Calculated properties

compound; space group; functional; remark; result
FeOBr; Pmmn, orthorhombic; r²SCAN+U+rVV10; -; "modulus of elasticity in shear 27 GPa; tensile modulus 67 GPa"
HoCCl6; P-1, triclinic; r²SCAN+rVV10; 4f levels left out; computed bandgap 3.89 eV